Computed values

r2SCAN+rVV10 with HSE06 band edges predicts that gallium-site copper in zinc blende gallium(III) antimonide (#216) (with the pure elements as reservoirs) (remark: an unsure finite-size correction; not checked against measurements) has a formation energy with Fermi level in mid gap of 1.10 eV and a most stable charge with Fermi level in mid gap of -2 e. r2SCAN with HSE06 band edges predicts that zirconium-site gadolinium in hafnium zirconate (HfZrO4) (#4) (an ordered alloy, with the pure elements as reservoirs) (remark: the guest's 4f shell is frozen; not checked against measurements) has a formation energy with Fermi level in mid gap of 0.91 eV and a most stable charge with Fermi level in mid gap of -1 e. rev-vdW-DF2 with HSE06 band edges predicts that Ru on Ge's site in α-GeSe (Pnma) (with the pure elements as reservoirs) (remark: not checked against measurements) has a formation energy with Fermi level in mid gap of 1.36 eV and a most stable charge with Fermi level in mid gap of 0.00 e. HSE06 gives zinc-site vanadium in zincite (zinc monoxide) (with the pure elements as reservoirs) (remark: a hybrid suits this metal reservoir poorly; not checked against measurements) a formation energy with Fermi level in mid gap of -3.34 eV, a most stable charge with Fermi level in mid gap of 2 e, a formation energy with Fermi level at valence band top (charge +3) of -6.57 eV, a formation energy with Fermi level at valence band top (charge +2) of -5.88 eV and a formation energy with Fermi level at valence band top (charge +1) of -4.49 eV.